DFT results

surface reaction acac(ads) → CH₃C(O)CC(CH₃)O(ads) + H(ads) on Mo(110), acac: acetylacetonate
functional: optB88-vdW//rev-vdW-DF2
remark: the same calculation in rev-vdW-DF2 missed its lab check
activation barrier from the adsorbed reactant: 0.60 eV

elementary step Ti(HCl)(NH₂)Cl* → Ti(NH₂)Cl* + HCl* on TiN(100) with mixed N/Ti termination
functional: rev-vdW-DF2
remark: this method missed its lab check; freeing the products takes more than this barrier; a reactant or product has no intact minimum; further bonds break past the saddle
activation barrier from the adsorbed reactant: 0.03 eV

conversion of the ring substituent C(CH₃)₂ to C(CH₂)(CH₃) in adsorbed cyclo[C(C(CH₃)₂)CHCHC(CH₃)CHCH], with release of H* onto Ru(101̄1)
functional: RPBE//rev-vdW-DF2
activation barrier from the adsorbed reactant: 0.40 eV

reaction Rh(cyclo[CH2CH2CHCHCH2CHCHCH])(EtCp)* → Rh(EtCp)* + cyclo[CH2CH2CHCHCH2CHCHCH]* on Rh(211)
functional: rev-vdW-DF2
remark: this method missed its lab check; close to its periodic image, so may depend on the cell's size; the barrier may be far too high, as the path may not begin at the reactant's lowest pose
activation barrier from the adsorbed reactant: 0.83 eV

cleavage of oxygen from surface-bound CH₃C(C)O, with CH₃CC and O both staying adsorbed, on RuAl(100) terminated by aluminum
functional: rev-vdW-DF2
remark: this method missed its lab check
activation barrier from the adsorbed reactant: 1.47 eV

reaction AlH(iPr-amd)* → AlH* + iPr-amd* on Al/Ni-terminated NiAl(110), iPr-amd: N,N'-diisopropylacetamidinate
functional: rev-vdW-DF2
remark: this method missed its lab check; the saddle has no imaginary mode on a rigid slab
activation barrier from the adsorbed reactant: 1.86 eV

reaction Ir(CO)* → Ir* + CO* on Ir(111) precovered with 5.8 CO per nm², 1.03 nm² of surface per periodic cell
functional: optB88-vdW//rev-vdW-DF2
remark: the same calculation in rev-vdW-DF2 missed its lab check on clean surfaces' barriers
activation barrier from the adsorbed reactant: 0.87 eV
energy of the transition state less that on the clean surface, both relative to the gas: 0.54 eV

reaction Mo((CH3)3CN)(NH)* → Mo((CH3)3CNH)N* on Mo/N-terminated β-Mo2N(001)
functional: optB88-vdW//rev-vdW-DF2
remark: the same calculation in rev-vdW-DF2 missed its lab check; the program warned about an electronic state
activation barrier from the adsorbed reactant: 2.76 eV

reaction Rh(cyclo[CCHCHCHCH])(CO)2* → Rh(CO)2* + cyclo[CCHCHCHCH]* on Si-terminated MnP-type RhSi(011) (axes b < a < c)
functional: optB88-vdW//rev-vdW-DF2
remark: the same calculation in rev-vdW-DF2 missed its lab check
activation barrier from the adsorbed reactant: 0.57 eV

hydrogen loss from adsorbed SiHBr₂ (SiHBr₂* → SiBr₂* + H*) on the Si/Ti-terminated C54-TiSi₂(131) slab with bulk axes a < b < c
functional: r2SCAN+rVV10//rev-vdW-DF2
remark: the same calculation in rev-vdW-DF2 missed its lab check; a reactant or product has no intact minimum
activation barrier from the adsorbed reactant: 0.79 eV

cleavage of hydrogen from surface-bound CH₃CH₂C, with CH₃CHC and H both staying adsorbed, on Mo₃Si(110) terminated by silicon
functional: r2SCAN+rVV10//rev-vdW-DF2
remark: the same calculation in rev-vdW-DF2 missed its lab check
activation barrier from the adsorbed reactant: 0.49 eV

dissociation of adsorbed Al(CH₃)ClI into adsorbed AlClI and CH₃ on the Al-terminated Al₃Ti(110) surface
functional: optB88-vdW//rev-vdW-DF2
remark: the same calculation in rev-vdW-DF2 missed its lab check
activation barrier from the adsorbed reactant: 0.34 eV
energy of the transition state relative to the gas-phase reactant: -1.53 eV

C₂H₅(ads) → CH₃(ads) + CH₂(ads) on Cu(111)
functional: optB88-vdW//rev-vdW-DF2
remark: the same calculation in rev-vdW-DF2 missed its lab check
activation barrier from the adsorbed reactant: 1.58 eV

elementary step Si₂Cl₆_ad → 2 SiCl₃_ad on Si-terminated CoSi₂(111)
functional: rev-vdW-DF2
remark: this method missed its lab check; only an estimate, as no saddle converged
activation barrier from the adsorbed reactant: 1.58 eV
energy of the transition state relative to the gas-phase reactant: 1.09 eV

decomposition of surface-bound SiBr₂N(CH₃)₂ to surface-bound N(CH₃)₂ and SiBr₂ on silicon-terminated tetragonal MoSi₂(112)
functional: r2SCAN+rVV10//rev-vdW-DF2
remark: the same calculation in rev-vdW-DF2 missed its lab check
activation barrier from the adsorbed reactant: 0.35 eV

reaction Co(iPr-dad)2* → Co(iPr-dad)* + iPr-dad* on Al/Co-terminated CoAl(110), iPr-dad: 1,4-diisopropyl-1,4-diazabutadiene
functional: RPBE//rev-vdW-DF2
remark: DFT didn't follow the whole path; the reactant is unbound in this method, so this means little
activation barrier from the adsorbed reactant: 0.01 eV

elementary step Ta(NH₃)I₃(ad) → TaI₃(ad) + NH₃(ad) on ε-TaN(101̄1) terminated by N atoms
functional: RPBE//rev-vdW-DF2
remark: only an estimate, as no saddle converged
activation barrier from the adsorbed reactant: 0.54 eV

the reaction SiF2* → SiF* + F* on Si-terminated tetragonal WSi2(112)
functional: RPBE//rev-vdW-DF2
remark: the surface itself rearranges
activation barrier from the adsorbed reactant: 0.81 eV
energy of the transition state relative to the gas-phase reactant: -0.59 eV

the reaction cyclo[C(CH)CCCHCH]* → CHCCHCHCC* on Si-terminated IrSi(011) (axes b < a < c)
functional: rev-vdW-DF2
remark: this method missed its lab check; the barrier may be too low, as DFT didn't follow the whole path
activation barrier from the adsorbed reactant: 1.98 eV

the reaction CCHCHCHO* → CCHCHCO* + H* on W(110)
functional: optB88-vdW//rev-vdW-DF2
remark: the same calculation in rev-vdW-DF2 missed its lab check
activation barrier from the adsorbed reactant: 0.44 eV

decomposition of surface-bound SiHCl₂ to SiHCl* and Cl* on Ru/Si-terminated CsCl-type RuSi (110)
functional: r2SCAN+rVV10//rev-vdW-DF2
remark: the same calculation in rev-vdW-DF2 missed its lab check
activation barrier from the adsorbed reactant: 0.78 eV

reaction Pt(MeCp)(CH3)2* → Pt(CH3)2* + (MeCp)* on Pt(111)
functional: RPBE//rev-vdW-DF2
activation barrier from the adsorbed reactant: 0.26 eV

reaction SiCH3* → CH3* + Si* on Si-terminated ZrSi2(021) (axes c < a < b)
functional: rev-vdW-DF2
remark: this method missed its lab check
activation barrier from the adsorbed reactant: 1.68 eV

scission of CH₃CHCH₂* into CH₃CHCH* and H* on γ-TiAl(110) terminated by Al
functional: RPBE//rev-vdW-DF2
activation barrier from the adsorbed reactant: 0.98 eV
energy of the transition state relative to the gas-phase reactant: 1.06 eV